Calculated properties

With PET-MAD-S 1.6 (machine-learned potential), we obtain for a neutral S-site vacancy (V_S) in LiS3Sb (#161) (30-atom cell, from the pure elements) a defect formation energy of -0.31 eV. Calculations on a neutral Cr-site vacancy (V_Cr) (site 1 of 2) in Cr2Hf (#194) (36-atom cell, Hf-rich) with r²SCAN yield a defect formation energy of 3.58 eV. With MACE-MPA-0 (machine-learned potential), we obtain for a neutral Sb vacancy in Li6SbAs (R-3m) (32-atom cell, from the pure elements) a defect formation energy of 3.40 eV. Calculations on a neutral Al-site vacancy (V_Al) (site 4 of 8) in Al8MoTi3 (#44) (24-atom cell, from the pure elements) with MACE-MPA-0 (machine-learned potential) yield a defect formation energy of 2.09 eV.